DFT results

formula & space group & case & method & result \\
\hline
ordered Si$_{0.5}$Ge$_{0.5}$ & F$\bar{4}$3m & Si primary knock-on atom (PKA), 11.9 eV PKA bonded to 4 Ge, 144-atom supercell, 0 K, recoil along [0.27 -0.77 1], 48° from the direction to a bonded neighbor, impact parameter 1.0 Å relative to the Si atom 3.8 Å ahead, single trajectory & r2SCAN molecular dynamics & number of surviving Ge vacancies 0.00; number of surviving Si vacancies 1; total number of atoms left in interstitial, off-lattice or antisite positions 1; number of atoms that replaced another atom of the same element 0.00; final displacement of the primary knock-on atom 4.7 angstrom \\
gaseous CHFClI & - & name: chlorofluoroiodomethane & ωB97X-D3(BJ) & bond angle ∠(Cl–C–I) 112 degrees; bond angle ∠(F–C–H) 109 degrees; bond angle ∠(F–C–I) 110 degrees; bond angle ∠(H–C–I) 108 degrees \\